When Sr2Rh3Zn intermetallic (R-3m) is calculated with Meep, on r2SCAN, the contrast of the mask's dense lines is 94.5 % and the mask's difference in best focus between two pitches is 11.4 nm. When ZrPt2Cu intermetallic (Pmmn) is calculated with Meep, on r2SCAN, the contrast of the mask's dense lines is 92.6 % and the mask's difference in best focus between two pitches is 8.9 nm. When the hafnium zinc nitride Hf2ZnN (P63/mmc) is calculated with Meep, on r2SCAN+rVV10, the contrast of the mask's dense lines is 99.0 % and the mask's difference in best focus between two pitches is 6.5 nm. When Ni7Al intermetallic (Fm-3m) is calculated with Meep, on r2SCAN, the contrast of the mask's dense lines is 93.8 % and the mask's difference in best focus between two pitches is 10.2 nm. When Y4ZnGa3 (Imm2) is calculated with Meep, on r2SCAN, the contrast of the mask's dense lines is 92.7 % and the mask's difference in best focus between two pitches is 9.0 nm. When dicalcium cuprate (Ca2CuO3) (Immm) is calculated with Meep, on r2SCAN with the gap of HSE06, the contrast of the mask's dense lines is 100 % and the mask's difference in best focus between two pitches is 13.7 nm. We ran Meep, on r2SCAN on La6Pt4Bi intermetallic (Cmcm) and found that its contrast of the mask's dense lines is 93.8 % and its mask's difference in best focus between two pitches is 12.8 nm. We ran Meep, on r2SCAN on the scandium titanium nitride ScTiN2 (R-3m) and found that its contrast of the mask's dense lines is 98.2 % and its mask's difference in best focus between two pitches is 5.6 nm.